formula & symmetry & method & interband contribution to ε2 at 0.5 eV & interband contribution to ε2 at 0.75 eV & interband contribution to ε2 at 1 eV & interband contribution to ε2 at 1.25 eV & interband contribution to ε2 at 1.5 eV & interband contribution to ε2 at 2 eV \\
\hline
Ca3Pd4P4 & Immm, No. 71 & r²SCAN & 41 & 31 & 15 & 11 & 9.4 & 9.3 \\
La2PtGa5 & Cmcm, No. 63 & r²SCAN & 42 & 38 & 34 & 32 & 33 & 28 \\